DFT results

When a defect pair of a phosphorus-for-nitrogen substitution and a lithium-for-gallium substitution (P$_\text{N}$–Li$_\text{Ga}$) in gallium nitride (charge -2, C3v symmetry, local vibrational mode: the 2nd highest of 7, mostly of atoms other than the defect's Li, 2-fold degenerate) is calculated with HSE06 at r2SCAN's lattice (remark: may lie within the host's longitudinal optical band), the harmonic frequency is 764 cm-1. When the band of the bend of OH bonded to Hf and two La (the 2nd highest in wavenumber of 3 such; one mode per cell) at the reacting site before the step O-H* + O-HfCl3* → (O)2HfCl2* + HCl (earlier: HfCl4 binds at O-H and loses Cl as HCl) on La$_2$O$_3$(0001) (hexagonal, hydroxylated, 10.0 OH/nm²) (in-plane cell area of 1.2 nm²) is calculated with rev-vdW-DF2 (remark: such values missed their lab check in r2SCAN+rVV10; one of several forms of this termination), the harmonic vibrational frequency is 782 cm-1. When the band of the bend of OH bonded to Si (mixed with the Si-O stretch of OH bonded to Si; motion of the slab's own bonds; 2 modes per cell) at the reacting site after the step O-MoOCl3* + H → O-MoOCl2* + HCl (earlier: MoOCl4 binds at O-H and loses Cl as HCl) on hydroxylated α-cristobalite SiO$_2$(101) (single silanols, 4.9 OH/nm²) (in-plane cell area of 1.6 nm²) is calculated with r2SCAN+rVV10 (remark: such values missed their lab check in r2SCAN+rVV10; the product may have lower forms), the intensity-weighted mean harmonic frequency is 915 cm-1. We ran r2SCAN+rVV10 on the band of the O-H stretch of hydrogen-bonded OH bonded to two Zn (mixed with the O-H stretch of hydrogen-bonded OH bonded to In and Zn; one mode per cell) at the reacting site before the step O-H* + O-SiH2(NEt2)* → (O)2SiH2* + HNEt2 (earlier: SiH2(NEt2)2 binds at O-H and loses NEt2 as HNEt2) on amorphous InGaZnO4 with 6.9 OH per nm² (1.2 nm² cell) (remark: such values missed their lab check in r2SCAN+rVV10; one small patch, and a learned potential made the glass) and found that its harmonic vibrational frequency is 3651 cm-1 and its harmonic frequency with H replaced by D is 2659 cm-1. We ran RPBE at r2SCAN's lattice on a defect pair of an interstitial hydrogen atom and a gallium-for-aluminum substitution (H$_\text{i}$–Ga$_\text{Al}$) in theta-alumina (charge +1, C1 symmetry, local vibrational mode: the highest of 3, mainly a stretch of O-H) (remark: rough, as the stretch pulls hard on its neighbours) and found that its harmonic vibrational frequency (100-site supercell, single k-point) is 1742 cm-1. We ran rev-vdW-DF2 on the band of the skeletal bend at CH bonded to two C and Ir (the 3rd highest in wavenumber of 4 such; one mode per cell) at the reacting site after the step RuCp2 → Ru(C5H5)* + C5H5* on Ir(111) + 1/4 ML O (fcc hollows, 2×2) (in-plane cell area of 1.0 nm²) (remark: such values missed their lab check in r2SCAN+rVV10; the product may have lower forms) and found that its harmonic vibrational frequency is 587 cm-1. When the band of the C-H stretch of CH bonded to two C and Ru (4 modes per cell) at the reacting site before the step C5H5* → C5H4* + H* (earlier: Cp is adsorbed alone) on clean Ru(0001) (in-plane cell area of 1.0 nm²) is calculated with rev-vdW-DF2 (remark: such values missed their lab check in r2SCAN+rVV10), the intensity-weighted mean harmonic frequency is 3077 cm-1. When the band of the Si-H stretch of SiH bonded to Ge and two Si (one mode per cell) at the reacting site after the step SiH2Cl2(g) → SiH2Cl* + Cl* (at two bonded surface atoms (bare Si and bare Ge)) on otherwise H-passivated (110) surface of Si (in-plane cell area of 1.3 nm²) is calculated with rev-vdW-DF2 (remark: the product may have lower forms), the harmonic vibrational frequency is 2075 cm-1. We ran HSE06 at r2SCAN's lattice on P on Ga's site in zinc-blende GaP in F-43m (charge +1, Td symmetry, local vibrational mode: the 2nd highest of 2, 3-fold degenerate, in a phonon gap) (remark: its lab check passed, but had no case like this; the cell may be too small) and found that its harmonic vibrational frequency (64-site supercell, single k-point) is 274 cm-1. We ran DFT-r2SCAN on Al on Y's site next to Al on Y's site in cubic Y2O3 in Ia-3 (charge 0, C1 symmetry, local vibrational mode: the 3rd highest of 3, mostly of atoms other than the defect's Al and Al) (remark: its lab check passed, but had no case like this; the structure may be metastable in r2SCAN; may lie within the host's longitudinal optical band) and found that its harmonic frequency is 637 cm-1. We ran PBEsol at r2SCAN's lattice on a defect pair of a zirconium-for-aluminum substitution and a silicon-for-aluminum substitution (Zr$_\text{Al}$–Si$_\text{Al}$) in aluminum nitride (charge 0, C1 symmetry, local vibrational mode: the only one, mainly a stretch of N-Si) (remark: may lie within the host's longitudinal optical band) and found that its harmonic frequency is 899 cm-1. We ran rev-vdW-DF2 on the band of the bend of OH bonded to two Hf (the lower in wavenumber of 2 such; 2 modes per cell) at the reacting site before the step O-H* + SiH3(NSi2H6) → O-SiH3* + disilazane on (-111) facet of monoclinic HfO$_2$ hydroxylated to 2.3 terminal and 2.3 bridging OH sites per nm² (in-plane cell area of 1.3 nm²) (remark: such values missed their lab check in r2SCAN+rVV10) and found that its intensity-weighted mean harmonic frequency is 939 cm-1. We ran HSE06 at r2SCAN's lattice on a defect pair of an interstitial hydrogen atom and an aluminum-for-silicon substitution (H$_\text{i}$–Al$_\text{Si}$) in zinc blende silicon carbide (3C polytype, charge 0, Cs symmetry, local vibrational mode: the 2nd highest of 3, a bend or wag of H across its bond to C) and found that its harmonic frequency is 1457 cm-1. When the band of the symmetric N-H stretch of weakly hydrogen-bonded NH2 bonded to Si (one mode per cell) at the reacting site after the step N-H* + RuCp2 → N-Ru(C5H5)* + CpH on β-Si$_3$N$_4$(0001) with NH$_2$ and NH coverages of 6.0 and 6.0 nm⁻² (in-plane cell area of 1.5 nm²) is calculated with r2SCAN+rVV10 (remark: such values missed their lab check in r2SCAN+rVV10; the product may have lower forms), the harmonic vibrational frequency is 3455 cm-1 and the harmonic frequency with H replaced by D is 2500 cm-1. We ran r2SCAN+rVV10 on a gain peak (mostly the C-C stretch of CH bonded to two C and Ru) in the infrared difference spectrum (after less before, reacting groups only, field normal to the surface, 20 cm-1 line width) of the step RuCp2 → Ru(C5H5)* + C5H5* on bare Cu(111) (0.9 nm² cell) (remark: such values missed their lab check in r2SCAN+rVV10; the product may have lower forms) and found that its harmonic vibrational frequency is 1118 cm-1. We ran DFT-r2SCAN on a defect pair of a vacant oxygen site and a nitrogen-for-oxygen substitution (Va$_\text{O}$–N$_\text{O}$) in rhombohedral lanthanum aluminate in R-3c (charge +3, C1 symmetry, further mode above the host's phonon bands: the highest of 3, largest on an O with 2 Al and 3 La as neighbours) and found that its harmonic frequency is 862 cm-1. When P on Se's site next to Ta on W's site in 2H-WSe2 in P63/mmc (2H polytype, at the measured lattice, charge 0, Cs symmetry, local vibrational mode: the highest of 3) is calculated with DFT-HSE06, the harmonic frequency is 383 cm-1. We ran DFT-r2SCAN on a defect pair of a phosphorus-for-germanium substitution and an aluminum-for-germanium substitution (P$_\text{Ge}$–Al$_\text{Ge}$) in alpha-quartz germanium dioxide in P3$_1$21 (charge 0, C1 symmetry, local vibrational mode: the 10th highest of 12, in a phonon gap) (remark: its lab check passed, but had no case like this) and found that its harmonic frequency is 381 cm-1. When a defect pair of a vacant indium site and an oxygen-for-phosphorus substitution (Va$_\text{In}$–O$_\text{P}$) in indium phosphide (charge -2, C3v symmetry, local vibrational mode: the highest of 2, 2-fold degenerate) is calculated with RPBE at r2SCAN's lattice (remark: the cell may be too small), the harmonic vibrational frequency (64-site supercell, single k-point) is 403 cm-1. We ran HSE06 at r2SCAN's lattice on a defect pair of an interstitial hydrogen atom and a tungsten-for-hafnium substitution (H$_\text{i}$–W$_\text{Hf}$) in ordered Hf$_{0.5}$Zr$_{0.5}$O$_2$ in Pc (polar orthorhombic phase, Hf and Zr in alternate (001) planes, charge 0, C1 symmetry, local vibrational mode: the highest of 3, mainly a stretch of W-H) and found that its harmonic frequency is 2117 cm-1. We ran rev-vdW-DF2 on the band of the rock of CH3 bonded to two Rh (the higher in wavenumber of 2 such; one mode per cell) at the reacting site after the step AlMe3 → AlMe2* + Me* on clean Rh(111) (in-plane cell area of 1.0 nm²) (remark: such values missed their lab check in r2SCAN+rVV10; the product may have lower forms) and found that its harmonic vibrational frequency is 760 cm-1. We ran DFT-PBEsol on the band of the Ge-H stretch of GeH bonded to three Si (one mode per cell) at the reacting site before the step O-H* + SiMe3(NMe2) → O-SiMe3* + HNMe2 on Si$_{0.5}$Ge$_{0.5}$(100) with every dimer's Si capped by OH and its Ge by H, the OH groups on alternate sides of the row (in-plane cell area of 1.2 nm²) (remark: one random arrangement of the alloy) and found that its harmonic vibrational frequency is 1985 cm-1.